First-principles data

With harmonic transition-state theory on optB88-vdW//rev-vdW-DF2, we obtain for *CoCl2 → *CoCl + *Cl on CoSi2(111) (Si-terminated) (remark: the same calculation in rev-vdW-DF2 missed its lab check on barriers) a log10 of the forward rate constant in s⁻¹ at 200 °C of 10.0, a log10 of the forward rate constant in s⁻¹ at 300 °C of 10.5, a log10 of the forward rate constant in s⁻¹ at 400 °C of 10.8, a log10 of the reverse rate constant in s⁻¹ at 300 °C, per site at unit coverages of 10.2 and a common logarithm of the reaction probability per molecule striking the surface from the gas at 300 °C of 0.0.
Calculations on the aqueous cleavage of the Si-Cl bond of SiCl(OH)2-Cl by HF2⁻ (3 further explicit waters, etchant at 1 mol/L, associative path) with r2SCAN-D4/SMD//B3LYP-D4 (remark: this method missed its lab check) yield a free energy of the pre-reaction complex with respect to the isolated reactants at 25 °C of -6.2 kJ/mol, a Gibbs free energy of the first transition state (Si-F bond formation) relative to the separated reactants at 25 °C of 26.2 kJ/mol, a ΔG of the adduct intermediate with respect to the separate reactants at 25 °C of -22.5 kJ/mol, a ΔG of TS2 vs. separated reactants (Si–Cl cleavage, 25 °C) of -18.3 kJ/mol and a ΔG of the product complex vs. separated reactants (25 °C) of -81.8 kJ/mol.
With optB88-vdW//r2SCAN+rVV10, we obtain for the reaction [C4H7O]* + Hf(NEtMe)4 → NEtMe* + [C4H7O]Hf(NEtMe)3* (Hf(NEtMe)4 = tetrakis(ethylmethylamido)hafnium) at a full inhibitor layer of butanal (bound by butanal → C4H7O* + ½ H2; 4.0 per nm²), less one molecule per cell, on bare W(110) (1.48 nm² cell) (remark: not checked against measurements; from a constrained structure, not a true saddle) an apparent barrier (transition state vs. separated reactants) of 1.23 eV and a transition-state energy relative to the adsorbed state of 2.58 eV.
Calculations on Cl_O in amorphous In-Ga-Zn-O (In:Ga:Zn = 3:1:1) (Fermi energy set to the CBM, with respect to ½Cl2 and ½O2) with DD-PBE0 (remark: a learned potential made the glass; not checked against measurements; some sites trap no further electrons) yield a std. dev. of formation energy over sites, q = +1 of 0.65 eV.
With r2SCAN + a Boltzmann size-effect model, we obtain for tungsten aluminium boride MAB phase ((011) surface orientation, in-plane transport direction orthogonal to [100], no grain boundaries, purely diffuse surface scattering) (remark: not checked against measurements; its bulk resistivity comes from a calculation that missed its lab check) an electrical resistivity at T = 295 K for a square cross-section interconnect line with 5 nm width of 191 uOhm cm, an electrical resistivity at T = 295 K for a square cross-section interconnect line with 10 nm width of 123 uOhm cm and an electrical resistivity at T = 295 K for a square cross-section interconnect line with 20 nm width of 88.0 uOhm cm.
Calculations on an O atom (bonded to 1 In and 3 Zn; 2.92 Å from the defect) at an O vacancy holding one H (charge -1; as H on metal; the missing O was bonded to 2 In and 2 Zn; nearest metals In at 1.7 Å, Zn at 1.9 Å, Zn at 2.0 Å, Zn at 2.6 Å and Zn at 3.3 Å) in amorphous indium gallium zinc oxide with an atomic ratio of In:Ga:Zn = 1:1:2 with r²SCAN (remark: not checked against measurements; a learned potential made the glass; it may ionize in a larger cell; metals trap two of the electrons, and in HSE06 such forms are almost never as stable as charge +1; includes a lasting rearrangement of the glass; without the cell's charged background, about 0.2 eV higher per unit of positive charge; with the core hole its sign may differ) yield an O 1s XPS binding energy shift (initial-state approximation) referenced to the mean of all O sites in the defect-free film of 0.07 eV and an initial-state contribution to the O 1s binding energy shift, referenced to the same atom with no defect present of -0.01 eV.
With r2SCAN-D4//ωB97X-D3(BJ), we obtain for the gas-phase dissociative electron attachment e⁻ + InMe2Ph → InMe2⁻ + Ph (remark: not checked against measurements) a 0 K thermochemical limit for the reaction of 1.70 eV.
With scalar-relativistic MP2, we obtain for a free pair of neutral technetium and cesium atoms (lowest-energy state found, with respect to the isolated atoms) (remark: not checked against measurements) an interaction energy at a separation of 2.4 Å of 0.321 eV and an interaction energy at a separation of 2.6 Å of 0.145 eV.